formula; system; method; remark; result
gaseous Co(C2Me2)(CO)2(NO); name: (2-butyne)dicarbonyl(nitrosyl)cobalt; binary-encounter-Bethe (BEB) theory on Hartree-Fock orbitals with an ωB97M-V threshold; "not checked against measurements; its ionization threshold is unsure; spin-contaminated"; "peak total electron-impact ionization cross section 19.4 Å²; electron energy at the peak of the ionization cross section 96 eV"
O-O-bond-conserving cleavage of the Si-N bond of Si(OH)₂F-NHSiH₃ by anionic HO₂⁻ in water (cluster model of silicon nitride); microsolvated by 3 extra waters, 1 mol/L etchant, associative route; PBE0-D3(BJ)/SMD//B3LYP-D4; "this method missed its lab check; ωB97M-V's Si-N barriers are far below those from measured etch rates"; "Gibbs energy barrier at 25 °C (largest rise from the reactants or any minimum reached first) 47.0 kJ/mol; log10 of the Eyring rate per bond in s⁻¹ (25 °C, 1 mol/L of etchant) 4.6"